Simulation summary

DFT-r2SCAN predicts that CuMgZn (Imma) has an elastic stiffness C11 of 174 GPa, an elastic stiffness C12 of 39.7 GPa, an elastic stiffness C13 of 63.0 GPa, an elastic stiffness C22 of 180 GPa, an elastic stiffness C23 of 55.3 GPa and an elastic stiffness C33 of 161 GPa. DFT-r2SCAN predicts that B$_4$Co$_2$Cr (Immm) has an elastic stiffness C44 of 205 GPa, an elastic stiffness C55 of 196 GPa and an elastic stiffness C66 of 181 GPa. DFT-r2SCAN predicts that monoclinic gadolinium tungstate has an elastic stiffness C11 of 145 GPa, an elastic stiffness C12 of 33.1 GPa, an elastic stiffness C13 of 52.9 GPa, an elastic stiffness C22 of 123 GPa, an elastic stiffness C23 of 55.2 GPa and an elastic stiffness C33 of 136 GPa. DFT-r2SCAN gives 6H-Ba$_3$GdO$_9$Ru$_2$ an elastic stiffness C11 of 206 GPa, an elastic stiffness C12 of 79.7 GPa, an elastic stiffness C13 of 89.7 GPa, an elastic stiffness C33 of 207 GPa and an elastic stiffness C44 of 38.0 GPa. DFT-r2SCAN gives LiO$_9$P$_3$Pb (P$\bar{1}$) an elastic stiffness C44 of 19.8 GPa, an elastic stiffness C55 of 23.5 GPa, an elastic stiffness C66 of 30.6 GPa, an elastic stiffness C14 of 4.2 GPa, an elastic stiffness C15 of 1.1 GPa and an elastic stiffness C16 of -19.3 GPa. DFT-r2SCAN predicts that Ir$_6$Mn$_2$Rh (C2/m) has an elastic stiffness C46 of -7.9 GPa. DFT-r2SCAN gives AlPd$_4$Pt$_4$ (I4/mmm) an elastic stiffness C11 of 338 GPa, an elastic stiffness C12 of 139 GPa, an elastic stiffness C13 of 190 GPa, an elastic stiffness C33 of 267 GPa, an elastic stiffness C44 of 80.1 GPa and an elastic stiffness C66 of 33.6 GPa. r2SCAN+rVV10 predicts that NiPtS$_4$ (P2/m) has an elastic stiffness C44 of 8.5 GPa, an elastic stiffness C55 of 6.5 GPa, an elastic stiffness C66 of 63.5 GPa, an elastic stiffness C15 of 1.9 GPa, an elastic stiffness C25 of -1.8 GPa and an elastic stiffness C35 of 0.5 GPa. DFT-r2SCAN gives κ-aluminum(III) oxide an elastic stiffness C44 of 113 GPa, an elastic stiffness C55 of 90.4 GPa and an elastic stiffness C66 of 141 GPa. DFT-r2SCAN predicts that AgPd$_4$V (Pmmm) has an elastic stiffness C11 of 269 GPa, an elastic stiffness C12 of 131 GPa, an elastic stiffness C13 of 90.8 GPa, an elastic stiffness C22 of 222 GPa, an elastic stiffness C23 of 147 GPa and an elastic stiffness C33 of 251 GPa. DFT-r2SCAN predicts that beta-molybdenum diboride (R$\bar{3}$m) has an elastic stiffness C11 of 597 GPa, an elastic stiffness C12 of 123 GPa, an elastic stiffness C13 of 172 GPa, an elastic stiffness C33 of 692 GPa, an elastic stiffness C44 of 239 GPa and an elastic stiffness C14 of 21.0 GPa. DFT-r2SCAN predicts that Si$_3$Y$_2$ (Cmcm) has an elastic stiffness C11 of 142 GPa, an elastic stiffness C12 of 41.4 GPa, an elastic stiffness C13 of 67.8 GPa, an elastic stiffness C22 of 195 GPa, an elastic stiffness C23 of 69.5 GPa and an elastic stiffness C33 of 161 GPa.